We ran SOGGA on Pd substituting for Mg (Pd_Mg) in magnesium vanadium oxide MgVO3 in Cmcm, No. 63 (1 in 6) and found that its net spin magnetization integrated over the cell is 4 Bohr magnetons and its largest on-site spin moment is 0.878 Bohr magnetons.
When Bi substituting for Sn (Bi_Sn) in rubidium chromium tin selenide RbCrSnSe4 in Pm, No. 6 (1 in 4) is calculated with r2SCAN, the net spin magnetization integrated over the cell is 11 Bohr magnetons and the largest on-site spin moment is 3.007 Bohr magnetons.
We ran PBEsol on a neutral Se vacancy (5-fold site) in CaY2Se4 in P2/m (28-atom cell) (remark: doubtful) and found that its net spin magnetization integrated over the cell is 0.336 Bohr magnetons and its largest on-site spin moment is 0.024 Bohr magnetons.
When Hg substituting for Al (4-fold site) in Ca2Al2O5 in Ima2 (1 in 8) is calculated with PBEsol (remark: doubtful: the moment doesn't fit the electron count, so bands are partly filled on this k-mesh), the net spin magnetization integrated over the cell is 0.778 Bohr magnetons and the largest on-site spin moment is 0.095 Bohr magnetons.
When S substituting for As in Sr2CaNAs in Imma (1 in 6) is calculated with LDA (remark: doubtful), the net spin magnetization integrated over the cell is 0.007 Bohr magnetons and the largest on-site spin moment is 0.000 Bohr magnetons.
We ran PBEsol on Co substituting for Cu (site 1 of 3) in Mg2HfCu9 in R-3m (1 in 36) (remark: doubtful) and found that its net spin magnetization integrated over the cell is 0.242 Bohr magnetons and its largest on-site spin moment is 0.321 Bohr magnetons.
When Y substituting for Mg (Y_Mg) in magnesium carbide Mg2C in Fm-3m, No. 225 (1 in 32) is calculated with EV93 (remark: doubtful: the moment doesn't fit the electron count, so bands are partly filled on this k-mesh), the net spin magnetization integrated over the cell is 0.772 Bohr magnetons and the largest on-site spin moment is 0.049 Bohr magnetons.
We ran LDA on Rh substituting for Zr in monoclinic ZrO2 in P21/c (1 in 8) and found that its net spin magnetization integrated over the cell is 1 Bohr magnetons and its largest on-site spin moment is 0.443 Bohr magnetons.
When a neutral V-on-Pd antisite in VPt6Pd in P4/mmm (32-atom cell) is calculated with PBEsol (remark: doubtful), the net spin magnetization integrated over the cell is 0.278 Bohr magnetons and the largest on-site spin moment is 0.218 Bohr magnetons.
When the neutral F interstitial (F_i) in ordered In0.8Ga0.2N in R3m, No. 160 (30-atom cell) is calculated with r2SCAN, the net spin magnetization integrated over the cell is 1 Bohr magnetons and the largest on-site spin moment is 0.721 Bohr magnetons.
When Mo substituting for vanadium (Mo_V) in cesium vanadium chloride CsVCl6 in F-43m, No. 216 (1 in 4) is calculated with optPBE-vdW, the net spin magnetization integrated over the cell is 0.998 Bohr magnetons and the largest on-site spin moment is 0.604 Bohr magnetons.
We ran r2SCAN on Fe substituting for Al (Fe_Al) in paraelectric BaAl2O4 (25% Fe) and found that its net spin magnetization integrated over the cell is 5 Bohr magnetons and its largest on-site spin moment is 3.991 Bohr magnetons.